First-principles data

NaLiV₄O₈ (F4̄3m) was studied in PBE, where its formation energy equals -2.26 eV per atom. TiCrN₂ (P4/mmm) ((110)-plane biaxial strain: -2.4%) was studied in PBEsol, where its density of states within about 0.2 eV of the Fermi level equals 0.443 states/eV per atom, its mean Fermi velocity equals 4.578 10⁵ m/s, its spin polarisation near the Fermi level equals 15.17 %, its largest spin moment on one atom equals 1.917 μB and its mean in-plane stress, positive in tension equals -19.17 GPa.